Calculated properties

Compound	Theory	Remark	lg(k_rev/s⁻¹) at 300 °C, site-normalised, unit coverages	Reactive sticking coefficient at 300 °C (log10)
the reaction SiCl3N(CH3)2* → SiCl2N(CH3)2* + Cl* on Si-terminated Mo3Si(110)	harmonic transition-state theory on optB88-vdW//rev-vdW-DF2	the same calculation in rev-vdW-DF2 missed its lab check on barriers	-1.0	-3.1